Calculated properties

Q: What does LDA (VWN) give for PbZnSe₂ (P3m1, #156)?
A: The direction-averaged hole mass mh (harmonic mean) is 0.431 m_e.